Within r2SCAN+rVV10, the band of the symmetric N-H stretch of NH2 bonded to Si (4 modes per cell) at the reacting site after the step N-H* + HfCl4 → N-HfCl3* + HCl on α-cristobalite SiO2(101) with a surface NH2 density of 4.9 nm⁻² (1.6 nm² supercell) (remark: one of several forms of this termination; the product may have lower forms) is found to have a mean length of the stretching bonds of 1.015 Å and a Cartesian force constant between the bond's two atoms (along the bond) of 41.0 eV/Å².

Within TASK, the C-on-Si substitutional center near the interface of SiO2 with the polar basal planes of 4H-SiC (0.8 Å inside 4H-SiC from interface 1, SiO2/4H-SiC on the (0001) Si face) (remark: one site in one model; a metastable level in HSE06; includes a wider rearrangement of the stack; its depth differs with its charge; the same calculation in HSE06 missed its lab check) is found to have a transition level above valence band of 4H-SiC (+2/+1) of 0.30 eV and a transition level above valence band of 4H-SiC (+1/0) of 0.02 eV.

Within ωB97X-D3(BJ), the gas-phase oxidative addition Ir(hfac)(CO) + SiH4 → IrH(SiH3)(hfac)(CO) (hfac: hexafluoroacetylacetonate) is found to have a Hirshfeld charge on the Ir in the product of 0.15 e.

Within DFT-r2SCAN, a Ga vacancy with added H near the interface of amorphous Al2O3 on amorphous InGa3Zn2O8 (2.2 Å into the amorphous InGa3Zn2O8 from interface 1) (remark: one site in one model; includes a wider rearrangement of the stack; not checked against measurements) is found to have a binding energy (positive if bound) relative to a free H atom (charge +1 before and after) of 4.71 eV and a binding energy (positive if bound) relative to a free H atom (charge 0 before and after) of 4.49 eV.